First-principles data

Calculations on an O atom (bonded to 1 In, 1 Ga and 1 Zn; 3.97 Å from the defect) at interstitial H (charge +1; as a hydroxyl; nearest metals Zn at 2.3 Å, Ga at 2.4 Å, Zn at 2.4 Å, In at 2.6 Å and Zn at 2.7 Å) in InGaZnO4 (amorphous, quench rate = 3 K/ps) with r²SCAN (remark: such values missed their lab check; a learned potential made the glass) yield a quadrupole coupling C_Q of ¹⁷O of 3.45 MHz and a field-gradient asymmetry η of 0.23.
Calculations on an O atom (bonded to 3 In and 1 Zn; 2.70 Å from the defect) at an O vacancy holding one H (charge +1; as H on metal; the missing O was bonded to 2 In and 2 Zn; nearest metals Zn at 1.7 Å, In at 2.5 Å, In at 2.7 Å, Zn at 2.8 Å and Ga at 3.1 Å) in amorphous multicomponent oxide with In, Ga and Zn cations in a mole ratio of 5:1:3 with r²SCAN (remark: such values missed their lab check; a learned potential made the glass; includes a lasting rearrangement of the glass) yield a quadrupole coupling C_Q of ¹⁷O of 1.78 MHz and a field-gradient asymmetry η of 0.71.
With LAK on r2SCAN geometries, we obtain for an O atom (bonded to 3 In and 1 Zn; 3.16 Å from the defect) at an O vacancy (charge +2; the missing O was bonded to 1 In and 2 Zn; nearest metals Zn at 2.2 Å, Zn at 2.3 Å, In at 2.4 Å, Zn at 3.1 Å and In at 3.1 Å) in amorphous multicomponent oxide with In, Ga and Zn cations in a mole ratio of 2:1:3 (remark: such values missed their lab check; a learned potential made the glass) a quadrupole coupling C_Q of ¹⁷O of 4.48 MHz.
With LAK on r2SCAN geometries, we obtain for an O atom (bonded to 2 In and 1 Zn at 1.97 to 2.12 Å) in amorphous In-Ga-Zn oxide (In:Ga:Zn = 2:1:1) (defect-free, quenched sample 1) (remark: such values missed their lab check; a learned potential made the glass) a quadrupole coupling C_Q of ¹⁷O of 5.49 MHz.